First-principles data

Boltzmann equation in r2SCAN predicts that AgSbTe [Pnma] (temperature: 300) has a ⟨Γ/ω⟩ (phonon BTE, r2SCAN, 300 K) of 4.53 % and a fraction of the phonon thermal conductivity carried by interband tunneling at 300 K (r2SCAN BTE) of 5.33 %.

Boltzmann equation in r2SCAN gives Sc2SiS [R-3m] (temperature: 300, grain: 20) a ⟨Γ/ω⟩ (phonon BTE, r2SCAN, 300 K) of 0.66 % and a fraction of the phonon thermal conductivity carried by interband tunneling at 300 K (r2SCAN BTE) of 0.68 %.

Boltzmann equation in r2SCAN predicts that Sc2InO [P63/mmc] (temperature: 300, grain: 20) has a ⟨Γ/ω⟩ (phonon BTE, r2SCAN, 300 K) of 0.74 % and a fraction of the phonon thermal conductivity carried by interband tunneling at 300 K (r2SCAN BTE) of 0.60 %.

Boltzmann equation in r2SCAN+rVV10 predicts that zinc-blende mercury telluride has a ⟨Γ/ω⟩ (phonon BTE, r2SCAN, 300 K) of 10.82 %.